Calculated properties

We ran ωB97X-D3(BJ) on gaseous PH(NEtMe)2⁺ (doublet, cation of: bis(ethylmethylamino)phosphine) and found that its P-H distance (center to ligand) is 1.410 Å, its shortest P-N distance (center to ligand) is 1.618 Å, its longest P-N distance (center to ligand) is 1.670 Å, its smallest H-P-N angle is 101 degrees, its largest H-P-N angle is 107 degrees and its N-P-N angle is 114 degrees.